DFT results

| compound | symmetry | system | functional | remark | result |
|---|---|---|---|---|---|
| ZrAg2 | I4/mmm | - | r2SCAN | - | cell length a 3.541 angstrom; lattice constant c 9.018 angstrom; crystal density 9.016 g/cm3; nearest-neighbor distance averaged over all atoms 2.893 angstrom; shortest interatomic contact 2.866 angstrom |
| gamma2-Mn5Al8 | R3m | Na substituting for Mn (next to 3 Al and 9 Mn), 1 in 10 | r2SCAN | - | cell length a 13.04 angstrom; lattice constant c 7.863 angstrom; ⟨d_NN⟩ (dopant site, 12-fold coordination) 2.801 angstrom; atomic volume change ΔΩ/Ω_0 3.660 % |
| Co3Si | P63/mmc | Li replacing Co (Li_Co), 1-in-18 replacement | r2SCAN | - | cell length a 4.907 angstrom; lattice constant c 3.910 angstrom; ⟨d_NN⟩ (dopant site, 12-fold coordination) 2.441 angstrom; atomic volume change ΔΩ/Ω_0 0.207 % |
| Co3Fe2Pt5 | P4/mmm | - | PBEsol | - | cell length a 2.671 angstrom; lattice constant c 18.43 angstrom; crystal density 15.96 g/cm3; nearest-neighbor distance averaged over all atoms 2.633 angstrom; shortest interatomic contact 2.625 angstrom |
| Mo3Nb2 | R-3m | - | r2SCAN | - | cell length a 4.525 angstrom; lattice constant c 13.96 angstrom; crystal density 9.533 g/cm3; nearest-neighbor distance averaged over all atoms 2.747 angstrom; shortest interatomic contact 2.737 angstrom |
| A15 Mo3Si | Pm-3n | Ag substituting for Mo, 1 in 24 | r2SCAN | - | cell length a 4.900 angstrom; ⟨d_NN⟩ (dopant site, 14-fold coordination) 2.868 angstrom; atomic volume change ΔΩ/Ω_0 0.619 % |
| FeNi7 | I4/mmm | - | r2SCAN | - | cell length a 3.495 angstrom; lattice constant c 13.98 angstrom |
| AuSb3Sn4 | Pmn21 | Ga replacing Sn (Ga_Sn) (site 1 of 3), 1-in-16 replacement | r2SCAN | - | cell length a 9.072 angstrom; b-axis lattice constant 7.961 angstrom; lattice constant c 7.637 angstrom; ⟨d_NN⟩ (dopant site, 4-fold coordination) 2.675 angstrom; atomic volume change ΔΩ/Ω_0 -1.511 % |
| Sc4RhPt2Pd | R-3m | Zn substituting for Pt, 1 in 8 | r2SCAN | - | cell length a 4.624 angstrom; lattice constant c 22.66 angstrom; ⟨d_NN⟩ (dopant site, 8-fold coordination) 2.851 angstrom; atomic volume change ΔΩ/Ω_0 0.271 % |
| L12 PtNi3 | Pm-3m | Pd substituting for Ni, 1 in 24 | r2SCAN | - | cell length a 3.638 angstrom; ⟨d_NN⟩ (dopant site, 12-fold coordination) 2.618 angstrom; atomic volume change ΔΩ/Ω_0 1.244 % |
| AlMgNiPt | F-43m | - | r2SCAN | - | cell length a 6.036 angstrom |
| double perovskite Ca2InO6Os | - | - | r2SCAN | not the ground state | cell length a 5.475 angstrom; b-axis lattice constant 5.693 angstrom; lattice constant c 9.563 angstrom |
| Mn3Pt | Pm-3m | - | PBEsol | - | cell length a 3.592 angstrom |
| Cs8LiNi11S16 | Amm2 | - | r2SCAN | - | cell length a 30.69 angstrom; b-axis lattice constant 5.827 angstrom; lattice constant c 10.22 angstrom |
| Ta2NbW3C6 | Cm | - | r2SCAN | - | cell length a 5.962 angstrom; b-axis lattice constant 5.720 angstrom; lattice constant c 7.869 angstrom |
| CsAcTe2 | R-3m | Sb substituting for Te, 12.5% Sb | r2SCAN | - | cell length a 4.893 angstrom; lattice constant c 27.11 angstrom; atomic volume change ΔΩ/Ω_0 0.298 % |
| Cu4Pd3In3Sn2 | Cm | - | r2SCAN | doubtful: the cells may differ in a second way, such as a distortion that only some of them made, so their differences needn't come from the stated change | cell length a 7.571 angstrom; b-axis lattice constant 4.371 angstrom; lattice constant c 13.94 angstrom |
| inverse Heusler CoGeMn2 | F-43m | Fe replacing Ge (Fe_Ge), 1-in-8 replacement | PBEsol | doubtful | cell length a 5.643 angstrom; ⟨d_NN⟩ (dopant site, 8-fold coordination) 2.390 angstrom; atomic volume change ΔΩ/Ω_0 -0.269 % |
| 1T-HfTe2 | - | Fe replacing Hf (Fe_Hf), 1-in-9 replacement | r2SCAN+rVV10 | - | cell length a 3.959 angstrom; lattice constant c 6.724 angstrom; ⟨d_NN⟩ (dopant site, 6-fold coordination) 2.810 angstrom; atomic volume change ΔΩ/Ω_0 -1.306 % |
| ReS7SeW3 | P3m1 | F replacing S (F_S) (site 7 of 7), 1-in-21 replacement | r2SCAN+D3(BJ) | - | cell length a 3.155 angstrom; lattice constant c 24.93 angstrom; ⟨d_NN⟩ (dopant site, 3-fold coordination) 2.281 angstrom; atomic volume change ΔΩ/Ω_0 -1.202 % |
| HfN2Y | R-3m | - | r2SCAN | - | cell length a 3.296 angstrom; lattice constant c 16.42 angstrom; crystal density 9.525 g/cm3; nearest-neighbor distance averaged over all atoms 2.307 angstrom; shortest interatomic contact 2.268 angstrom |
| 1T-S2Ti | - | Se replacing S (Se_S), 1-in-18 replacement | r2SCAN+D3(BJ) | - | cell length a 3.411 angstrom; lattice constant c 5.724 angstrom; ⟨d_NN⟩ (dopant site, 3-fold coordination) 2.547 angstrom; atomic volume change ΔΩ/Ω_0 0.899 % |
| HfTiN | P3m1 | C substituting for N, 1 in 9 | r2SCAN | - | cell length a 3.130 angstrom; lattice constant c 4.979 angstrom; ⟨d_NN⟩ (dopant site, 6-fold coordination) 2.196 angstrom; atomic volume change ΔΩ/Ω_0 0.625 % |
| NbSbSi | P4/nmm | Ga replacing Sb (Ga_Sb), 1-in-8 replacement | r2SCAN | - | cell length a 3.626 angstrom; lattice constant c 8.240 angstrom; ⟨d_NN⟩ (dopant site, 9-fold coordination) 2.993 angstrom; atomic volume change ΔΩ/Ω_0 -1.271 % |